Within PBEsol, Sc2AlN3 in Immm, #71 is found to have a Voigt–Reuss–Hill shear modulus of 159.3 GPa, a Hill Young's modulus EH of 385.7 GPa, a VRH Poisson's ratio of 0.210, a longitudinal sound speed in the polycrystalline material of 10.10 km/s and a shear sound speed (polycrystalline) of 6.114 km/s.
BaAl2HfO6 in P4/mmm (at 10 GPa) was studied in PBEsol, where its unit cell dimension a equals 3.678 Å, its cell length c equals 7.314 Å, its theoretical density equals 7.818 g/cm³, its mean distance to the closest neighbouring atom equals 1.965 Å, its minimum distance from Ba to its nearest neighbors equals 2.601 Å and its maximum first-shell Ba–neighbour separation r_max equals 2.792 Å.